HSEsol run on GaAlB3N5 [R3m], -0.75% biaxial strain in the (0001) plane finished: computed smallest valence-to-conduction band gap at the same k-point = 4.713 eV, total energy per atom referenced to zero strain = 1.853 meV per atom, ⟨σ_∥⟩ (tension positive) = -5.247 GPa